V3AuC2 (space group P63/mmc) by r2SCAN meta-GGA => ρλ figure of merit along the worst transport axis 10.7 ×10⁻¹⁶ Ω m²
YSc2MgCu4 (space group R-3m) by r2SCAN meta-GGA => ρλ figure of merit along the worst transport axis 16.2 ×10⁻¹⁶ Ω m²
RuRh₂Pt₂ (space group No. 71) by r2SCAN meta-GGA => ρλ figure of merit along the worst transport axis 5.59 ×10⁻¹⁶ Ω m²
Ni₁₂IrCu₃ (space group No. 123) by r2SCAN meta-GGA => ρλ figure of merit along the worst transport axis 16.8 ×10⁻¹⁶ Ω m², current spin polarization 43 %
La₂NiRh₃Ge₄ (space group No. 115) by r2SCAN meta-GGA => ρλ figure of merit along the worst transport axis 50.0 ×10⁻¹⁶ Ω m²
Mg₈Pt₂Ge (space group No. 71) by r2SCAN meta-GGA => ρλ figure of merit along the worst transport axis 18.9 ×10⁻¹⁶ Ω m²
Sr₃Fe₂ZrO₉ (space group No. 164) by r2SCAN+U => ρλ figure of merit along the worst transport axis 123 ×10⁻¹⁶ Ω m², current spin polarization 100 %
Mn2CoAu (space group P4/mmm) by r2SCAN meta-GGA => ρλ figure of merit along the worst transport axis 56.0 ×10⁻¹⁶ Ω m²